Simulation summary

Lu5Pt3B (P63/mcm, no. 193) was studied in DFT (r2SCAN), where its volume equals 20.2 Å³/atom.
Within DFT (r2SCAN), NaPd2InO6 (Cmcm) is found to have a volume of 14.2 Å³/atom.
SrPS3 (P21/c) was studied in DFT (r2SCAN), where its volume equals 24.2 Å³/atom.
Within DFT (r2SCAN), Hf5Ge3C (P63/mcm, no. 193) is found to have a volume of 17.0 Å³/atom.